Simulation summary

| Crystal | Symmetry | Theory | Clamped-ion dielectric permittivity ε(∞) |
|---|---|---|---|
| VO | Pmmn | HSE06, on the structure from r²SCAN+U | 5.52 |